Computed values

Task: estimate the DFT (LDA) result for the (100) surface of TaNiGe (space group Pnma) (9.3 Å film).
Answer: average DOS within approximately ±0.2 eV of the Fermi level 0.917 states/eV per atom

Q: What does DFT-PBEsol give for a LiC₂HO₂(010) slab (space group No. 2) (t_film = 4.7 Å)?
A: The conduction band minimum below the vacuum level is 3.42 eV.

Q: What does DFT-r2SCAN give for Cs₂PdTe₂ (space group No. 71)?
A: The heat of formation is -0.98 eV atom⁻¹.

Task: estimate the mBEEF result for a neutral Cu-on-Mo antisite in MoCu₂Al₆ (space group No. 164) (relative to the pure elements, supercell of 36 atoms) (remark: doubtful: it includes the strain energy of another functional's geometry).
Answer: energy of formation -0.92 eV